First-principles data

An O atom (bonded to 3 In at 2.06 to 2.14 Å) in amorphous InGaZnO4 (cooled at 3 K/ps) (defect-free, quenched sample 5) was studied in HSE06 on r²SCAN geometries (remark: such values missed their lab check; a learned potential made the glass), where its quadrupole coupling C_Q of ¹⁷O equals 4.96 MHz.